compound, space group, case, method, Seebeck coefficient at 600 K (doping 1e+18 per cm³) [μV/K], Seebeck coefficient at 600 K (doping 1e+19 per cm³) [μV/K], Seebeck coefficient at 600 K (doping 1e+20 per cm³) [μV/K], Seebeck coefficient at 600 K (doping 1e+21 per cm³) [μV/K]
Ba2MgSi2O7, C2/c, holes, r2SCAN + SOC, 780, 581, 383, 190